1. boron at the Σ13 (31-40)[0001] symmetric tilt boundary of hexagonal close-packed Ru, most favorable interstitial site, 1 solute per 0.83 nm² of boundary: r2SCAN (remark: this method missed its lab check) segregation energy with respect to the interstitial solute in bulk Ru (negative if bound) -1.81 eV